At the r²SCAN level, a Ga vacancy with added 3 H near the interface of SiO2 on the polar faces of GaN (3.3 Å into the GaN from interface 1, the Ga face, (0001), of GaN against SiO2) (remark: one site in one model; the defect moves or rebonds away from this site; not checked against measurements) shows a binding energy w.r.t. 3 gas-phase H atoms (positive when bound), Fermi level at the valence band edge of GaN of 13.32 eV.

At the rev-vdW-DF2 level, the band of the O-H stretch of OH bonded to Si (one mode per cell) at the reacting site after the step (O)2Hf(NEtMe)2* + H2O → (O)2Hf(NEtMe)(OH)* + HNEtMe (earlier: Hf(NEtMe)4 binds at O-H and loses NEtMe as HNEtMe, then the grafted group loses NEtMe as HNEtMe to another O-H) on amorphous SiO₂ surface with 4.1 OH groups per nm² (1.5 nm² cell) (remark: not checked against measurements; one small patch, and a learned potential made the glass; the product may have lower forms) shows a surface-normal component of the infrared intensity per cell of 24 km/mol.